{"formula": "Cd5ZnS3Se3", "sg": "P3m1", "xc": "revPBE", "E_f [eV per atom]": -0.67}
{"formula": "CaMgMn2Bi4", "sg": "Pmm2", "xc": "LDA", "remark": "doubtful", "average DOS within approximately ±0.2 eV of the Fermi level [states/eV per atom]": 0.533}
{"formula": "ZnHfF6", "sg": "Fm-3m, no. 225", "xc": "SevenNet-l3i5 (machine-learned potential)", "aggregate compressional wave velocity VP [km/s]": 5.337, "polycrystalline transverse sound velocity [km/s]": 2.590, "θD from the mean sound velocity [K]": 339.1}
{"formula": "Ti2NbMoSi4", "sg": "Pmm2", "xc": "MS2", "theoretical Eg [eV]": 0.00}
{"formula": "VPBr", "case": "nanosheet", "xc": "PBEsol", "unit-cell edge length a [Å]": 3.270, "mean nearest-neighbor separation [Å]": 2.413, "out-of-plane distance between the outermost atoms [Å]": 3.118, "shortest P nearest-neighbour distance [Å]": 2.334, "longest P bond length in the first coordination shell [Å]": 2.334}
{"formula": "Nb6WC2N5", "sg": "P3m1, no. 156", "case": "biaxially strained by +0.5% in the (0001) plane", "xc": "PBEsol", "average DOS within approximately ±0.4 eV of the Fermi level [states/eV per atom]": 0.296, "total energy per atom referenced to zero strain [meV/atom]": 1.205, "mean in-plane stress (negative in compression) [GPa]": 3.630}
{"formula": "YB12", "sg": "Fm-3m, no. 225", "xc": "PET-OMat-S (machine-learned potential)", "E_f [eV per atom]": -0.23}
{"formula": "Fe2CrO4", "sg": "Imma, no. 74", "xc": "r2SCAN", "volumetric mass density [g/cm^3]": 5.172, "mean nearest-neighbor separation [Å]": 1.948, "unit-cell edge length a [Å]": 5.840, "b [Å]": 5.969, "c-axis length [Å]": 8.387, "⟨d⟩ from the Fe site to its 4 NNs [Å]": 1.989}